formula, space group, functional, remark, energy of mixing from Ta3N5 and Nb3N5 in the Cmcm structure [meV/atom]
NbTa₂N₅, "Cmc2₁, No. 36", r²SCAN, doubtful: it includes the strain energy of another functional's geometry, -0.760